Crystal	System	Functional	Remark	Result
surface reaction Mo(C2H5)Cl3* + H* ⟶ MoCl3* + C2H6* on the Mo(110) slab	-	harmonic transition-state theory on r2SCAN+rVV10//rev-vdW-DF2	the same calculation in rev-vdW-DF2 missed its lab check on barriers; a bond is so stretched that an adsorbate may be little more than its pieces; further bonds break past the saddle	log10 of the forward reaction rate per site in s⁻¹ at unit coverages and 200 °C 2.4; log10 of the forward reaction rate per site in s⁻¹ at unit coverages and 300 °C 4.8; log10 of the forward reaction rate per site in s⁻¹ at unit coverages and 400 °C 6.3
BHCl2(ads) → BCl2(ads) + H(ads) on the Ir(111) surface	-	harmonic transition-state theory on RPBE//rev-vdW-DF2	the saddle is mainly another motion than the bond's breaking	decadic logarithm of the forward rate coefficient in s⁻¹ at 200 °C 11.4; decadic logarithm of the forward rate coefficient in s⁻¹ at 300 °C 11.7; decadic logarithm of the forward rate coefficient in s⁻¹ at 400 °C 12.0; log₁₀(k_−1/s⁻¹), reverse step, per site with θ = 1 for each reacting adsorbate, T = 300 °C 3.7; log10 of the reactive sticking coefficient at 300 °C -4.5
CCHCHC* → 2 CHC* on Ru(10-11)	-	harmonic transition-state theory on optB88-vdW//rev-vdW-DF2	the same calculation in rev-vdW-DF2 missed its lab check on barriers	decadic logarithm of the forward rate coefficient in s⁻¹ at 200 °C -1.4; decadic logarithm of the forward rate coefficient in s⁻¹ at 300 °C 1.3; decadic logarithm of the forward rate coefficient in s⁻¹ at 400 °C 3.1; log₁₀(k_−1/s⁻¹), reverse step, per site with θ = 1 for each reacting adsorbate, T = 300 °C 2.0
the reaction HCOOH* → COOH* + H* on Rh(111) precovered with 9.9 CO per nm²	1.01 nm² cell	harmonic transition-state theory on RPBE//rev-vdW-DF2	the reactant is unbound in this method, so this means little	decadic logarithm of the forward rate coefficient in s⁻¹ at 200 °C -1.7; decadic logarithm of the forward rate coefficient in s⁻¹ at 300 °C 0.7; decadic logarithm of the forward rate coefficient in s⁻¹ at 400 °C 2.4